Simulation summary

[LDA] F3O4PSn3 (P1, triclinic), S_O (1-fold site), 1-in-12 replacement (remark: doubtful: it includes the strain energy of another functional's geometry): energy of substitution = 3.47 eV
[HISS] Ni3TeO6-type FeMn2O6W, Mn_W^0, 40 atoms/cell: total spin magnetic moment of the cell = 21 Bohr magnetons, maximum atom-resolved spin moment = 4.393 Bohr magnetons
[r2SCAN] rutile GeO2 (P42/mnm), Cu substituting for Ge, 1 in 8 (remark: doubtful): energy of substitution = 5.36 eV
[r2SCAN+SOC] La2Rh3Zn (R-3m, rhombohedral), Zn_Rh^0, 24 atoms/cell: DOS near EF (about ±0.4 eV) = 0.441 states/eV per atom
[HSE06] Ru2PtNiAl4 (P4mm), (110) surface, 4.3 Å film: workfunction = 4.89 eV
[GW (G0W0@HSE06)] Ag2CuTaTe4 (P-42m, tetragonal): calculated energy gap = 2.02 eV
[PET-OMAD-S (machine-learned potential)] AsBaLi2P (Fmm2, orthorhombic): atomic volume = 20.4 A^3/atom
[HISS] S4Se4Sn3Ta (P2/m, monoclinic), V_Se^0 (next to 3 Sn), 24 atoms/cell: DOS near EF (about ±0.4 eV) = 0.202 states/eV per atom
[r2SCAN+rVV10] GaNbO4 (I41md, tetragonal): E_form = -2.57 eV/atom
[r2SCAN] Al4Ir3Rh (I4/mmm, tetragonal), Ge_Al, 1-in-16 replacement: energy of substitution = 2.59 eV
[rVV10] In8Te3Se4S (P3m1), Br substituting for Se (site 3 of 4), 1 in 12 (remark: doubtful: the moment doesn't fit the electron count, so bands are partly filled on this k-mesh): total spin magnetic moment of the cell = 0.712 Bohr magnetons, maximum atom-resolved spin moment = 0.064 Bohr magnetons
[PBEsol] IrY8Zn2 (C2/m, monoclinic), (110) facet, thickness t = 4.8 Å: workfunction = 2.94 eV
[HSE06] HfTi4C5 (C2/m): DOS near EF (about ±0.4 eV) = 0.102 states/eV per atom
[r2SCAN] TaNbCo2Cu2 (Cm), neutral Cu vacancy (next to 1 Co and 5 Cu), 36-atom cell, from the pure elements: defect formation enthalpy ΔHf = 1.42 eV
[EAM (force field)] Au8Co (I4/mmm, tetragonal), (100) facet, thickness t = 13.0 Å (remark: not the ground state): surface energy γ = 1.18 J/m^2
[SevenNet-0 (machine-learned potential)] Al11NbTi4 (P4mm, tetragonal), Hf_Nb, 1-in-4 replacement: energy of substitution = 0.20 eV
[MACE-MPA-0 (machine-learned potential)] FeIr8 (I4/mmm, tetragonal), (100) facet, thickness t = 8.1 Å: surface energy γ = 2.91 J/m^2
[HSE06] La2O2Sb (I4/mmm, tetragonal), (101) facet, thickness t = 7.7 Å (remark: doubtful: the cells may differ in a second way, such as a distortion that only some of them made, so their differences needn't come from the stated change): workfunction = 1.69 eV
[HISS] MgAc2O4 (I4/mmm): calculated min. direct gap = 4.749 eV, mh* (harmonic average over directions) = 1.277 m0
[r2SCAN] GeMnNi4, film with its surfaces parallel to the (100) planes, ≈11-Å-thick layer with the outermost Ni substituted by Fe, indices in the ordered crystal's lattice basis (remark: doubtful): workfunction = 3.83 eV
[PBEsol] Cs3O4Pt (I4/mmm, tetragonal), N_O, 1-in-16 replacement: energy of substitution = 3.27 eV
[BEEF-vdW] Ge7S2SeTe4 (Cm), neutral S-on-Ge antisite (site 7 of 7), 42-atom cell, from the pure elements (remark: doubtful: it includes the strain energy of another functional's geometry): defect formation enthalpy ΔHf = 1.00 eV
[r2SCAN] In2Rh (P4/mmm, tetragonal), Co_Rh, 1-in-8 replacement: a = 4.582 angstrom, c = 2.988 angstrom, mean dopant–neighbour distance over the 10 closest atoms = 2.749 angstrom, ΔV/V (per-atom volumes) = -1.085 %
[r2SCAN+D4] ordered SiS1.5Se0.5 (Cm, monoclinic), O_S (site 1 of 3), x_O = 4.17%: calculated width of the largest electronic gap close to EF = 2.894 eV, calculated HOMO-LUMO gap = 2.894 eV
[AM05] BiCuPd14 (Amm2, orthorhombic), Cu_Pd^0 (site 2 of 7), 32 atoms/cell: DOS near EF (about ±0.4 eV) = 1.291 states/eV per atom
[HSE06] Ga2PtZr2 (P4/mbm, tetragonal), (100) facet, thickness t = 13.0 Å (remark: doubtful: it includes the strain energy of another functional's geometry): surface energy γ = 2.07 J/m^2
[HSE06] AgTi2 (I4/mmm, tetragonal), (100) facet, thickness t = 4.4 Å: workfunction = 3.68 eV
[PET-OMAD-S+D3(BJ) (machine-learned potential)] SrTe (P63/mmc, hexagonal): atomic volume = 34.8 A^3/atom
[LDA] Sr2SnO4 (P42/ncm), Ta substituting for Sn, 1 in 4 (remark: doubtful: it includes the strain energy of another functional's geometry): energy of substitution = -2.56 eV
[PBEsol] PtIn2 (Fm-3m), Cr substituting for In, 1 in 16 (remark: doubtful: a missing or small moment may come from starting with too little spin, or none): DOS near EF (about ±0.4 eV) = 0.562 states/eV per atom
[GAM] Ga3InPSb3 (Amm2, orthorhombic): calculated HOMO-LUMO gap = 0.019 eV
[MACE-MPA-0 (machine-learned potential)] Al2NiSr (R-3m, rhombohedral), (11-20) facet, thickness t = 8.3 Å: surface energy γ = 0.99 J/m^2